Computed values

In atom inserted into amorphous Ta₅₀C₂₅N₂₅, relaxed from the largest voids, site-averaged
functional: RPBE on r²SCAN geometries
remark: the same calculation in r2SCAN missed its lab check; a learned potential made the glass; some hops don't start from their lowest state; single hops understate the barrier to diffusion
migration barrier of the lowest-energy single hop, relative to its starting site: 2.20 eV
saddle-point solution energy of the lowest-barrier hop vs. bulk In: 4.76 eV

Ge atom inserted into amorphous Ta₄₀W₃₅Si₂₅, relaxed from the largest voids, site-averaged
functional: PBEsol on r²SCAN geometries
remark: the same calculation in r2SCAN missed its lab check; a learned potential made the glass; the glass settled further at some sites; single hops understate the barrier to diffusion
migration barrier of the lowest-energy single hop, relative to its starting site: 1.41 eV

Ge atom inserted into amorphous W₂C, relaxed from the largest voids, site-averaged
functional: RPBE on r²SCAN geometries
remark: the same calculation in r2SCAN missed its lab check; a learned potential made the glass; single hops understate the barrier to diffusion
migration barrier of the lowest-energy single hop, relative to its starting site: 2.19 eV

B atom inserted into amorphous TaB₂, relaxed from the largest voids, site-averaged
functional: r2SCAN
remark: this method missed its lab check; a learned potential made the glass; single hops understate the barrier to diffusion
migration barrier of the lowest-energy single hop, relative to its starting site: 0.99 eV
saddle-point solution energy of the lowest-barrier hop vs. bulk B: 1.45 eV

Zr atom inserted into amorphous Ta₄N, relaxed from the largest voids, site-averaged
functional: RPBE on r²SCAN geometries
remark: the same calculation in r2SCAN missed its lab check; a learned potential made the glass; single hops understate the barrier to diffusion
migration barrier of the lowest-energy single hop, relative to its starting site: 2.23 eV
saddle-point solution energy of the lowest-barrier hop vs. bulk Zr: 2.59 eV

an extra Nb atom in amorphous Cu50Zr50, relaxed from the largest voids, mean over sites
functional: PBEsol on r²SCAN geometries
remark: the same calculation in r2SCAN missed its lab check; a learned potential made the glass; other atoms move most in some hops; single hops understate the barrier to diffusion
migration barrier of the lowest-energy single hop, relative to its starting site: 0.75 eV

an extra Zn atom in amorphous Mo2C, relaxed from the largest voids, mean over sites
functional: PBEsol on r²SCAN geometries
remark: the same calculation in r2SCAN missed its lab check; a learned potential made the glass; single hops understate the barrier to diffusion
migration barrier of the lowest-energy single hop, relative to its starting site: 1.38 eV
saddle-point solution energy of the lowest-barrier hop vs. bulk Zn: 2.91 eV

Zn atom inserted into amorphous Ti₃₈B₂₅N₃₇, relaxed from the largest voids, site-averaged
functional: PBEsol on r²SCAN geometries
remark: the same calculation in r2SCAN missed its lab check; a learned potential made the glass; some hops end in hardly any well; single hops understate the barrier to diffusion
migration barrier of the lowest-energy single hop, relative to its starting site: 0.96 eV
saddle-point solution energy of the lowest-barrier hop vs. bulk Zn: 1.95 eV

an extra In atom in amorphous Ni50Ta50, relaxed from the largest voids, mean over sites
functional: r2SCAN
remark: this method missed its lab check; a learned potential made the glass; single hops understate the barrier to diffusion
migration barrier of the lowest-energy single hop, relative to its starting site: 1.81 eV

P atom inserted into amorphous Ta₅₀N₃₂O₁₈, relaxed from the largest voids, site-averaged
functional: RPBE on r²SCAN geometries
remark: the same calculation in r2SCAN missed its lab check; a learned potential made the glass; a lower path may be missing; the glass settled further at some sites; single hops understate the barrier to diffusion
migration barrier of the lowest-energy single hop, relative to its starting site: 1.62 eV
saddle-point solution energy of the lowest-barrier hop vs. bulk P: 1.08 eV

added V atom in a-Ru₅₀Ti₅₀, relaxed from the largest voids, site-averaged
functional: RPBE on r²SCAN geometries
remark: the same calculation in r2SCAN missed its lab check; a learned potential made the glass; other atoms move most in some hops; single hops understate the barrier to diffusion
migration barrier of the lowest-energy single hop, relative to its starting site: 1.08 eV

K atom inserted into amorphous Ti₄₂Si₈N₅₀, relaxed from the largest voids, site-averaged
functional: RPBE on r²SCAN geometries
remark: the same calculation in r2SCAN missed its lab check; a learned potential made the glass; other atoms move most in some hops; single hops understate the barrier to diffusion
migration barrier of the lowest-energy single hop, relative to its starting site: 2.48 eV
saddle-point solution energy of the lowest-barrier hop vs. bulk K: 3.81 eV

W atom inserted into amorphous W₆₄B₂₀N₁₆, relaxed from the largest voids, site-averaged
functional: RPBE on r²SCAN geometries
remark: the same calculation in r2SCAN missed its lab check; a learned potential made the glass; other atoms move most in some hops; single hops understate the barrier to diffusion
migration barrier of the lowest-energy single hop, relative to its starting site: 2.26 eV
saddle-point solution energy of the lowest-barrier hop vs. bulk W: 2.97 eV

In atom inserted into amorphous Ti₄₂Si₈N₅₀, relaxed from the largest voids, site-averaged
functional: r2SCAN
remark: this method missed its lab check; a learned potential made the glass; single hops understate the barrier to diffusion
migration barrier of the lowest-energy single hop, relative to its starting site: 2.36 eV
saddle-point solution energy of the lowest-barrier hop vs. bulk In: 3.45 eV

Au atom inserted into amorphous MoN, relaxed from the largest voids, site-averaged
functional: r2SCAN
remark: this method missed its lab check; a learned potential made the glass; other atoms move most in some hops; single hops understate the barrier to diffusion
migration barrier of the lowest-energy single hop, relative to its starting site: 1.96 eV
saddle-point solution energy of the lowest-barrier hop vs. bulk Au: 3.74 eV

Si atom inserted into amorphous TaB₂, relaxed from the largest voids, site-averaged
functional: PBEsol on r²SCAN geometries
remark: the same calculation in r2SCAN missed its lab check; a learned potential made the glass; a lower path may be missing; single hops understate the barrier to diffusion
migration barrier of the lowest-energy single hop, relative to its starting site: 1.47 eV
saddle-point solution energy of the lowest-barrier hop vs. bulk Si: 2.13 eV

an extra Li atom in amorphous Ru50Ti50, relaxed from the largest voids, mean over sites
functional: r2SCAN
remark: this method missed its lab check; a learned potential made the glass; some hops don't start from their lowest state; single hops understate the barrier to diffusion
migration barrier of the lowest-energy single hop, relative to its starting site: 0.74 eV

Ta atom inserted into amorphous Mo₂C, relaxed from the largest voids, site-averaged
functional: PBEsol on r²SCAN geometries
remark: the same calculation in r2SCAN missed its lab check; a learned potential made the glass; other atoms move most in some hops; some hops don't start from their lowest state; single hops understate the barrier to diffusion
migration barrier of the lowest-energy single hop, relative to its starting site: 2.17 eV
saddle-point solution energy of the lowest-barrier hop vs. bulk Ta: 2.93 eV

B atom inserted into amorphous MoN, relaxed from the largest voids, site-averaged
functional: RPBE on r²SCAN geometries
remark: the same calculation in r2SCAN missed its lab check; a learned potential made the glass; single hops understate the barrier to diffusion
migration barrier of the lowest-energy single hop, relative to its starting site: 1.02 eV
saddle-point solution energy of the lowest-barrier hop vs. bulk B: 0.84 eV

Ga atom inserted into amorphous Ni₆₀Nb₄₀, relaxed from the largest voids, site-averaged
functional: PBEsol on r²SCAN geometries
remark: the same calculation in r2SCAN missed its lab check; a learned potential made the glass; single hops understate the barrier to diffusion
migration barrier of the lowest-energy single hop, relative to its starting site: 1.19 eV

an extra Hf atom in amorphous Ru37Ta37N26, relaxed from the largest voids, mean over sites
functional: PBEsol on r²SCAN geometries
remark: the same calculation in r2SCAN missed its lab check; a learned potential made the glass; other atoms move most in some hops; single hops understate the barrier to diffusion
migration barrier of the lowest-energy single hop, relative to its starting site: 2.25 eV
saddle-point solution energy of the lowest-barrier hop vs. bulk Hf: 1.19 eV

Sb atom inserted into amorphous Ni₅₀Zr₅₀, relaxed from the largest voids, site-averaged
functional: r2SCAN
remark: this method missed its lab check; a learned potential made the glass; single hops understate the barrier to diffusion
migration barrier of the lowest-energy single hop, relative to its starting site: 0.95 eV

Zn atom inserted into amorphous Ta₃₉Al₁₄N₄₇, relaxed from the largest voids, site-averaged
functional: RPBE on r²SCAN geometries
remark: the same calculation in r2SCAN missed its lab check; a learned potential made the glass; other atoms move most in some hops; the glass settled further at some sites; single hops understate the barrier to diffusion
migration barrier of the lowest-energy single hop, relative to its starting site: 1.09 eV
saddle-point solution energy of the lowest-barrier hop vs. bulk Zn: 2.91 eV

K atom inserted into amorphous Cu₅₀Zr₅₀, relaxed from the largest voids, site-averaged
functional: PBEsol on r²SCAN geometries
remark: the same calculation in r2SCAN missed its lab check; a learned potential made the glass; single hops understate the barrier to diffusion
migration barrier of the lowest-energy single hop, relative to its starting site: 0.89 eV

Bi atom inserted into amorphous TiB₂, relaxed from the largest voids, site-averaged
functional: PBEsol on r²SCAN geometries
remark: the same calculation in r2SCAN missed its lab check; a learned potential made the glass; the glass settled further at some sites; single hops understate the barrier to diffusion
migration barrier of the lowest-energy single hop, relative to its starting site: 4.89 eV

added V atom in a-MoN, relaxed from the largest voids, site-averaged
functional: RPBE on r²SCAN geometries
remark: the same calculation in r2SCAN missed its lab check; a learned potential made the glass; single hops understate the barrier to diffusion
migration barrier of the lowest-energy single hop, relative to its starting site: 1.11 eV
saddle-point solution energy of the lowest-barrier hop vs. bulk V: 0.36 eV

an extra Y atom in amorphous W50Si20N30, relaxed from the largest voids, mean over sites
functional: r2SCAN
remark: this method missed its lab check; a learned potential made the glass; other atoms move most in some hops; a lower path may be missing; single hops understate the barrier to diffusion
migration barrier of the lowest-energy single hop, relative to its starting site: 2.29 eV

Si atom inserted into amorphous W₅₀Si₂₀N₃₀, relaxed from the largest voids, site-averaged
functional: RPBE on r²SCAN geometries
remark: the same calculation in r2SCAN missed its lab check; a learned potential made the glass; the glass settled further at some sites; some hops don't start from their lowest state; single hops understate the barrier to diffusion
migration barrier of the lowest-energy single hop, relative to its starting site: 0.74 eV
saddle-point solution energy of the lowest-barrier hop vs. bulk Si: 1.40 eV

Zn atom inserted into amorphous TiB₂, relaxed from the largest voids, site-averaged
functional: r2SCAN
remark: this method missed its lab check; a learned potential made the glass; the glass settled further at some sites; single hops understate the barrier to diffusion
migration barrier of the lowest-energy single hop, relative to its starting site: 1.86 eV